DFT results

Task: estimate the ωB97X-D3(BJ) result for the gas-phase reaction PtF₆ + PH₃ → Pt(PH₂)F₅ + HF.
Answer: Pt-F distance (reacting bond in the first reactant) 1.82 Å, Pt-F Mayer bond order (reacting bond in the first reactant) 0.93, Hirshfeld charge on the Pt in the first reactant 1.05 e, H-P distance (reacting bond in the second reactant) 1.42 Å and H-P Mayer bond order (reacting bond in the second reactant) 0.98

Task: estimate the ωB97X-D3(BJ) result for a protonolysis intermediate (PtF₆ + HI → PtF₅I + HF, gas phase) (triplet, whose only reacting bonds are the old Pt-F and the new H-F).
Answer: Pt-F distance (bond that the reaction breaks) 2.12 Å, Pt-F Mayer bond order (bond that the reaction breaks) 0.33, H-I distance (bond that the reaction breaks) 5.16 Å, H-I Mayer bond order (bond that the reaction breaks) 0.00, Pt-I distance (bond that the reaction forms) 3.40 Å and Pt-I Mayer bond order (bond that the reaction forms) 0.00

Q: What does ωB97X-D3(BJ) give for the product-complex minimum on the gas-phase potential energy surface for the protolysis PtF₆ + HBr → PtBrF₅ + HF (in the S = 1 spin state)?
A: The Pt-F distance (bond that the reaction breaks) is 3.40 Å, the Pt-F Mayer bond order (bond that the reaction breaks) is 0.03, the H-Br distance (bond that the reaction breaks) is 2.71 Å, the H-Br Mayer bond order (bond that the reaction breaks) is 0.00, the Pt-Br distance (bond that the reaction forms) is 2.46 Å and the Pt-Br Mayer bond order (bond that the reaction forms) is 0.61.

Task: estimate the ωB97X-D3(BJ) result for the transition state for the gas-phase protolysis reaction Pt(NH₂)F₅ + NH₃ → Pt(NH₂)₂F₄ + HF (on the S = 1 surface).
Answer: Pt-F distance (breaking bond) 2.74 Å, Pt-F Mayer bond order (breaking bond) 0.15, H-N distance (breaking bond) 1.71 Å, H-N Mayer bond order (breaking bond) 0.09, Pt-N distance (forming bond) 2.62 Å and Pt-N Mayer bond order (forming bond) 0.17